Computed values

Compound & Space group & Functional & Remark & Alloy formation energy referenced to the I41/amd phases of tin and lead [meV atom⁻¹] \\
\hline
SnPb$_{3}$ intermetallic & I$\bar{4}$2d & PBEsol+SOC & doubtful: the cell and its end members may not have kept one structure & 18.52 \\